At the hybrid DFT (HSE06) level, Mg4AuAl (I422) shows a wavenumber of the lowest-lying optical phonon at the Brillouin zone centre (negative if imaginary) of 93.24 cm-1.
At the HSE06+D3 level, XeF2 (I4/mmm) shows a wavenumber of the lowest-lying optical phonon at the Brillouin zone centre (negative if imaginary) of 101.2 cm-1.